Calculated properties

* TaOS (Cmmm): SevenNet-0 (machine-learned potential) bulk modulus 193 GPa
* YScInN3 (Cmmm): PET-OMAD-S (machine-learned potential) bulk modulus 166 GPa
* Zr10Al3As3 (P-62m): SevenNet-0 (machine-learned potential) bulk modulus 104 GPa
* metallic silver: WC bulk modulus 121 GPa [experiment: bulk modulus = 104 GPa (300 K)]